| crystal | system | functional | remark | result |
|---|---|---|---|---|
| aqueous reaction CH3C(O)OOH + H16GeO2Si9 (SMILES O[Si]1(O)[SiH]2[SiH2][SiH]3[SiH2][SiH]([SiH2]2)[SiH2][GeH]1[SiH2]3) → CH3COOH + H16GeO3Si9 (SMILES O[Si]1(O)[O][GeH]2[SiH2][SiH]3[SiH2][SiH]([SiH2][SiH]1[SiH2]3)[SiH2]2) | undissociated molecules at 1 mol/L in pure water, no explicit solvent | LC-ωPBE-D3(BJ)/SMD//B3LYP-D4 | checked against only a few measurements | ΔG_rxn at 25 °C -442.3 kJ mol⁻¹ |
| amorphous indium zinc oxide with an atomic In:Zn ratio of 1:5 | Zn atom (bonded to 4 O; 2.49 Å from the defect) at interstitial H (charge -1; as a hydroxyl; nearest metals Zn at 2.0 Å, Zn at 2.3 Å, Zn at 2.5 Å, Zn at 2.5 Å and Zn at 2.8 Å) | r²SCAN | not checked against measurements; a learned potential made the glass; it may ionize in a larger cell; metals trap two of the electrons, and in HSE06 such forms are almost never as stable as charge +1; without the cell's charged background, about 0.2 eV higher per unit of positive charge; with the core hole its sign may differ | initial-state Zn 1s core-level binding energy shift relative to the Zn average in the defect-free film 0.33 eV; Zn 1s binding energy shift in the initial-state approximation, relative to the same atom without the defect 0.39 eV |